We ran PET-OMat-S (machine-learned potential) on ordered In0.6Ga0.4Sb in R3m and found that its C44 is 17.44 GPa, its Voigt-Reuss-Hill Poisson ratio ν_VRH is 0.279, its hardness (Vickers, empirical estimate) is 2.962 GPa, its v_L (polycrystal) is 3.463 km/s, its speed of sound (shear waves, polycrystal) is 1.916 km/s and its Θ_D (elastic) is 196.3 K.

We ran Stillinger-Weber (force field) on ordered CdS0.4Te0.6 in I-4m2 and found that its C44 is 29.35 GPa, its Voigt-Reuss-Hill Poisson ratio ν_VRH is 0.280, its v_L (polycrystal) is 3.810 km/s, its speed of sound (shear waves, polycrystal) is 2.105 km/s and its Θ_D (elastic) is 224.5 K.

When Na2CdSnO4 in I-4 is calculated with MACE-MPA-0 (machine-learned potential), the C44 is 31.36 GPa, the Voigt-Reuss-Hill Poisson ratio ν_VRH is 0.352, the v_L (polycrystal) is 4.175 km/s, the speed of sound (shear waves, polycrystal) is 1.997 km/s and the Θ_D (elastic) is 262.2 K.

We ran MACE-MPA-0 (machine-learned potential) on Lu2NO in R-3m and found that its C44 is 128.9 GPa, its Voigt-Reuss-Hill Poisson ratio ν_VRH is 0.221, its v_L (polycrystal) is 5.186 km/s, its speed of sound (shear waves, polycrystal) is 3.103 km/s and its Θ_D (elastic) is 434.9 K.

When MgIrRhAl in F-43m is calculated with rev-vdW-DF2, the C44 is 106.9 GPa, the Voigt-Reuss-Hill Poisson ratio ν_VRH is 0.264, the v_L (polycrystal) is 5.551 km/s, the speed of sound (shear waves, polycrystal) is 3.145 km/s and the Θ_D (elastic) is 432.1 K.

When ScZnGa2 in R-3m is calculated with PET-MAD-S 1.6 (machine-learned potential), the C44 is 40.54 GPa, the Voigt-Reuss-Hill Poisson ratio ν_VRH is 0.317, the v_L (polycrystal) is 4.670 km/s, the speed of sound (shear waves, polycrystal) is 2.416 km/s and the Θ_D (elastic) is 309.1 K.

When BaCaMo2N2 in P-4m2 is calculated with PET-MAD-S 1.6 (machine-learned potential), the C44 is 45.86 GPa, the Voigt-Reuss-Hill Poisson ratio ν_VRH is 0.277, the v_L (polycrystal) is 5.424 km/s, the speed of sound (shear waves, polycrystal) is 3.011 km/s and the Θ_D (elastic) is 372.7 K.

When RuRh2Ga3 in P4/mmm is calculated with PET-OMat-S (machine-learned potential), the C44 is 70.54 GPa, the Voigt-Reuss-Hill Poisson ratio ν_VRH is 0.313, the v_L (polycrystal) is 5.304 km/s, the speed of sound (shear waves, polycrystal) is 2.767 km/s and the Θ_D (elastic) is 382.9 K.

We ran PET-OMat-S (machine-learned potential) on Ba3BSbO3 in P63/mmc and found that its C44 is 21.01 GPa, its Voigt-Reuss-Hill Poisson ratio ν_VRH is 0.250, its v_L (polycrystal) is 3.820 km/s, its speed of sound (shear waves, polycrystal) is 2.205 km/s and its Θ_D (elastic) is 247.4 K.

We ran PET-OMat-S+D3(BJ) (machine-learned potential) on B4PAsSb2 in R3m and found that its C44 is 89.18 GPa, its Voigt-Reuss-Hill Poisson ratio ν_VRH is 0.179, its hardness (Vickers, empirical estimate) is 14.88 GPa, its v_L (polycrystal) is 6.847 km/s, its speed of sound (shear waves, polycrystal) is 4.280 km/s and its Θ_D (elastic) is 567.2 K.

When CsCaScF6 in P-6 is calculated with PET-MAD-S 1.6 (machine-learned potential), the C44 is 42.65 GPa, the Voigt-Reuss-Hill Poisson ratio ν_VRH is 0.329, the v_L (polycrystal) is 5.202 km/s, the speed of sound (shear waves, polycrystal) is 2.627 km/s and the Θ_D (elastic) is 366.0 K.

When MgHg3SeTe3 in R3m is calculated with PBEsol, the C44 is 10.76 GPa, the Voigt-Reuss-Hill Poisson ratio ν_VRH is 0.363, the v_L (polycrystal) is 2.917 km/s, the speed of sound (shear waves, polycrystal) is 1.354 km/s and the Θ_D (elastic) is 141.9 K.

We ran PET-MAD-S 1.6 (machine-learned potential) on GaAl3As3Sb in P3m1 and found that its C44 is 29.67 GPa, its Voigt-Reuss-Hill Poisson ratio ν_VRH is 0.262, its hardness (Vickers, empirical estimate) is 5.349 GPa, its v_L (polycrystal) is 5.104 km/s, its speed of sound (shear waves, polycrystal) is 2.900 km/s and its Θ_D (elastic) is 330.5 K.

When HfZn3 in Pm-3m is calculated with HSE06, the C44 is 80.14 GPa, the Voigt-Reuss-Hill Poisson ratio ν_VRH is 0.348, the v_L (polycrystal) is 3.958 km/s, the speed of sound (shear waves, polycrystal) is 1.909 km/s and the Θ_D (elastic) is 250.8 K.

When Nb5W3 in P4/mmm is calculated with PET-OMAD-S (machine-learned potential), the C44 is 48.85 GPa, the Voigt-Reuss-Hill Poisson ratio ν_VRH is 0.372, the v_L (polycrystal) is 4.595 km/s, the speed of sound (shear waves, polycrystal) is 2.075 km/s and the Θ_D (elastic) is 272.0 K.

We ran MACE-MPA-0 (machine-learned potential) on LaIrSiP in P4/nmm and found that its C44 is 47.27 GPa, its Voigt-Reuss-Hill Poisson ratio ν_VRH is 0.256, its v_L (polycrystal) is 4.846 km/s, its speed of sound (shear waves, polycrystal) is 2.774 km/s and its Θ_D (elastic) is 338.1 K.

When Mg2CdZn3S6 in P3m1 is calculated with MACE-MPA-0+D3(BJ) (machine-learned potential), the C44 is 14.82 GPa, the Voigt-Reuss-Hill Poisson ratio ν_VRH is 0.361, the v_L (polycrystal) is 5.101 km/s, the speed of sound (shear waves, polycrystal) is 2.376 km/s and the Θ_D (elastic) is 287.0 K.

We ran MACE-MPA-0 (machine-learned potential) on YZrCu in P4/nmm and found that its C44 is 27.82 GPa, its Voigt-Reuss-Hill Poisson ratio ν_VRH is 0.377, its v_L (polycrystal) is 4.063 km/s, its speed of sound (shear waves, polycrystal) is 1.805 km/s and its Θ_D (elastic) is 213.8 K.

When Al7P2As3Sb2 in R3m is calculated with PET-MAD-S 1.6 (machine-learned potential), the C44 is 33.87 GPa, the Voigt-Reuss-Hill Poisson ratio ν_VRH is 0.260, the hardness (Vickers, empirical estimate) is 5.586 GPa, the v_L (polycrystal) is 5.660 km/s, the speed of sound (shear waves, polycrystal) is 3.225 km/s and the Θ_D (elastic) is 370.1 K.

We ran PET-OMat-S (machine-learned potential) on Pt3ZnGa2 in P4/mmm and found that its C44 is 35.40 GPa and its Voigt-Reuss-Hill Poisson ratio ν_VRH is 0.412.

We ran PET-MAD-S 1.6 (machine-learned potential) on SrBaF4 in R-3m and found that its C44 is 32.07 GPa, its Voigt-Reuss-Hill Poisson ratio ν_VRH is 0.298, its v_L (polycrystal) is 4.812 km/s, its speed of sound (shear waves, polycrystal) is 2.579 km/s and its Θ_D (elastic) is 327.3 K.

When ZrIrLiAl in F-43m is calculated with HSE12s, the C44 is 82.77 GPa, the Voigt-Reuss-Hill Poisson ratio ν_VRH is 0.302, the v_L (polycrystal) is 5.332 km/s, the speed of sound (shear waves, polycrystal) is 2.840 km/s and the Θ_D (elastic) is 379.5 K.

We ran PET-MAD-S 1.6 (machine-learned potential) on Pb3GeS4 in R-3m and found that its C44 is 45.45 GPa, its Voigt-Reuss-Hill Poisson ratio ν_VRH is 0.282, its v_L (polycrystal) is 3.792 km/s, its speed of sound (shear waves, polycrystal) is 2.091 km/s and its Θ_D (elastic) is 237.1 K.

When TiNi2Ga in P4/mmm is calculated with PET-OMat-S (machine-learned potential), the C44 is 54.29 GPa, the Voigt-Reuss-Hill Poisson ratio ν_VRH is 0.386, the v_L (polycrystal) is 5.166 km/s, the speed of sound (shear waves, polycrystal) is 2.223 km/s and the Θ_D (elastic) is 317.6 K.

We ran HSE06 on ZrGaCd2 in I4/mmm and found that its C44 is 29.08 GPa.

We ran MACE-MPA-0 (machine-learned potential) on NaAgS in P4/nmm and found that its C44 is 18.98 GPa, its Voigt-Reuss-Hill Poisson ratio ν_VRH is 0.286, its v_L (polycrystal) is 3.925 km/s, its speed of sound (shear waves, polycrystal) is 2.147 km/s and its Θ_D (elastic) is 261.5 K.

When HgInBiSe in R3m is calculated with PET-OMAD-S (machine-learned potential), the C44 is 9.85 GPa, the Voigt-Reuss-Hill Poisson ratio ν_VRH is 0.364, the v_L (polycrystal) is 2.680 km/s, the speed of sound (shear waves, polycrystal) is 1.241 km/s and the Θ_D (elastic) is 129.2 K.

When Ti2CuPtGa2 in P-6m2 is calculated with SevenNet-l3i5 (machine-learned potential), the C44 is 28.99 GPa, the Voigt-Reuss-Hill Poisson ratio ν_VRH is 0.404, the v_L (polycrystal) is 4.466 km/s, the speed of sound (shear waves, polycrystal) is 1.793 km/s and the Θ_D (elastic) is 243.9 K.

We ran PET-OMat-S (machine-learned potential) on MgCu2SnSe4 in P-42m and found that its C44 is 27.58 GPa, its Voigt-Reuss-Hill Poisson ratio ν_VRH is 0.329, its v_L (polycrystal) is 4.020 km/s, its speed of sound (shear waves, polycrystal) is 2.031 km/s and its Θ_D (elastic) is 232.9 K.

We ran r2SCAN on TaRu2Ti in Fm-3m and found that its C44 is 93.64 GPa, its Voigt-Reuss-Hill Poisson ratio ν_VRH is 0.346, its v_L (polycrystal) is 5.558 km/s, its speed of sound (shear waves, polycrystal) is 2.698 km/s and its Θ_D (elastic) is 364.9 K.

We ran PET-OMAD-S (machine-learned potential) on YZn2Al3 in P6/mmm and found that its C44 is 33.89 GPa, its Voigt-Reuss-Hill Poisson ratio ν_VRH is 0.294, its v_L (polycrystal) is 5.263 km/s, its speed of sound (shear waves, polycrystal) is 2.840 km/s and its Θ_D (elastic) is 362.0 K.

We ran PBEsol on BaMg2Ag4 in I4/mmm and found that its C44 is 19.81 GPa, its Voigt-Reuss-Hill Poisson ratio ν_VRH is 0.322, its v_L (polycrystal) is 3.578 km/s, its speed of sound (shear waves, polycrystal) is 1.835 km/s and its Θ_D (elastic) is 219.9 K.